When bis(ethylcyclopentadienyl)ruthenium adsorbed on a full inhibitor layer of octylphosphonic acid (bound by OctPO3H2 + NH2* → PC8H18O3* + NH3; 4.3 per nm²) on a-Si₃N₄ with an areal density of 4.3 per nm² for NH₂ and 4.3 per nm² for NH (supercell area 1.16 nm², p_gas = 10 Pa) is calculated with transition-state theory on rev-vdW-DF2//r2SCAN+rVV10 (remark: not checked against measurements; one patch of a glass that a learned potential made; the slab has a lower form; with estimated vibrations), the lg θ_eq for molecular adsorption at 250 °C, with no reactions considered is -10.1.

When tetrakis(dimethylamido)hafnium adsorbed on a full inhibitor layer of octylphosphonic acid (bound by OctPO3H2 → PC8H18O3* + ½ H2; 5.7 per nm²), less one molecule per cell, on clean Ru(0001) (supercell area 1.57 nm², p_gas = 10 Pa) is calculated with transition-state theory on r2SCAN+rVV10 (remark: not checked against measurements; the reference layer relaxed to a lower form; with estimated vibrations), the lg θ_eq for molecular adsorption at 250 °C, with no reactions considered is -9.0.